Simulation summary

crystal & system & theory & remark & oxygen-17 quadrupolar coupling C_Q [MHz] \\
\hline
InGaZnO$_{4}$ quenched into the amorphous state at 3 K ps⁻¹ & O atom (bonded to 2 In and 2 Zn; 3.82 Å from the defect) at an O vacancy (charge +2; the missing O was bonded to 3 In; nearest metals In at 1.9 Å, In at 2.3 Å, In at 2.3 Å, Ga at 3.0 Å and Ga at 3.5 Å) & HSE06 on r2SCAN geometries & such values missed their lab check; a learned potential made the glass & -1.18 \\